| crystal | symmetry | system | theory | result |
|---|---|---|---|---|
| InAsS4 | I-4, No. 82 | interstitial O atom | the study of a defect (r2SCAN, against HSE06's band edges) | E_form (mid-gap Fermi level, growth conditions favoring the defect) 1.31 eV; ΔEf of the interstitial (EF at mid-gap, μ of the pure element) -0.64 eV |
| CdZn2Se3 | Cc | Na on Cd's site | the study of a defect (r2SCAN+rVV10, against HSE06's band edges) | E_form (mid-gap Fermi level, growth conditions favoring the defect) 0.50 eV; defect formation energy at mid-gap on the lowest-energy site under the most favorable growth conditions 0.50 eV |
| Zr3N4 | Pnma, No. 62 | Y at the Zr position | the study of a defect (r2SCAN, against HSE06's band edges) | E_form (mid-gap Fermi level, growth conditions favoring the defect) 1.27 eV |
| wurtzite InP | - | interstitial Hg atom | the study of a defect (r2SCAN+rVV10, against HSE06's band edges) | E_form (mid-gap Fermi level, growth conditions favoring the defect) 2.38 eV; ΔEf of the interstitial (EF at mid-gap, μ of the pure element) 2.38 eV |
| diamond cubic Si | Fd-3m, No. 227 | substitutional Ir | the study of a defect (r2SCAN, against HSE06's band edges) | E_form (mid-gap Fermi level, growth conditions favoring the defect) 2.17 eV |
| Ag2S3 | Fdd2, No. 43 | Sn at the S position | the study of a defect (r2SCAN+rVV10, against HSE06's band edges) | E_form (mid-gap Fermi level, growth conditions favoring the defect) 0.99 eV |
| Ba2Cu2S3 | C2/m, No. 12 | interstitial H atom | the study of a defect (r2SCAN+rVV10, against HSE06's band edges) | E_form (mid-gap Fermi level, growth conditions favoring the defect) 0.47 eV |
| TbSeI | Pmmn | interstitial H | the study of a defect (r2SCAN+rVV10, against HSE06's band edges) | E_form (mid-gap Fermi level, growth conditions favoring the defect) 1.82 eV |
| Sr5Ga6O14 | P2_1/c, No. 14 | interstitial Ca atom | the study of a defect (r2SCAN, against HSE06's band edges) | E_form (mid-gap Fermi level, growth conditions favoring the defect) 0.66 eV; ΔEf of the interstitial (EF at mid-gap, μ of the pure element) -2.00 eV |
| Ba2ZnO3 | C2/c | interstitial Li | the study of a defect (r2SCAN, against HSE06's band edges) | E_form (mid-gap Fermi level, growth conditions favoring the defect) 0.97 eV; ΔEf of the interstitial (EF at mid-gap, μ of the pure element) -0.19 eV |
| Ag2HgSiTe4 | I-42m, No. 121 | interstitial Co atom | the study of a defect (r2SCAN, against HSE06's band edges) | E_form (mid-gap Fermi level, growth conditions favoring the defect) 1.79 eV; ΔEf of the interstitial (EF at mid-gap, μ of the pure element) 1.16 eV |
| ordered PbZr0.625Ti0.375O3 | Pm, No. 6 | In at the Zr position | the study of a defect (r2SCAN, against HSE06's band edges, with one trapped carrier's self-interaction removed) | E_form (mid-gap Fermi level, growth conditions favoring the defect) -0.10 eV |
| K2Zn2O3 | P2_1/c, No. 14 | interstitial Mg atom | the study of a defect (r2SCAN, against HSE06's band edges) | E_form (mid-gap Fermi level, growth conditions favoring the defect) 2.08 eV; ΔEf of the interstitial (EF at mid-gap, μ of the pure element) -0.52 eV |
| ordered CdSe0.25S0.75 | Pmn2_1, No. 31 | interstitial Li atom | the study of a defect (r2SCAN, against HSE06's band edges) | E_form (mid-gap Fermi level, growth conditions favoring the defect) -0.12 eV; ΔEf of the interstitial (EF at mid-gap, μ of the pure element) -1.57 eV |
| Bi12SiO20 | I23 | Fe on Si's site | the study of a defect (r2SCAN, against HSE06's band edges) | E_form (mid-gap Fermi level, growth conditions favoring the defect) -0.05 eV |
| ordered Cd0.2Zn0.8Se0.8S0.2 | Imm2, No. 44 | Li at the Zn position | the study of a defect (r2SCAN, against HSE06's band edges, with one trapped carrier's self-interaction removed) | E_form (mid-gap Fermi level, growth conditions favoring the defect) 0.09 eV |